Computed values

r2SCAN on HSE06 geometries run on MgO (space group Fm-3m), Ga on Mg's site next to Ti on Mg's site, charge -1, spin 1, about C2v symmetry, nucleus: Mg with 6 O at 2.10 to 2.15 Å, 2.87 Å from the atom with the most spin, mean of 4 alike (remark: the isotropic part lacks core polarization) finished: isotropic ²⁵Mg hyperfine coupling a = 0.39 MHz, axial ²⁵Mg hyperfine coupling b (A∥ = a + 2b) = -0.25 MHz